Computed values

We ran r2SCAN+rVV10 on a (11-20) slab of SrSnF6 (R-3) (against: CdTe) and found that its ionisation energy I at the semilocal level is 10.25 eV and its electron affinity at the semilocal level is 4.40 eV.